Calculated properties

At the WC level, Li2SiGeO5 (space group Cc) (remark: doubtful: it includes the strain energy of another functional's geometry) shows a ΔH_mix relative to Li2Si2O5 (Ccc2) and Li2Ge2O5 (Ccc2) of 6.363 meV atom⁻¹.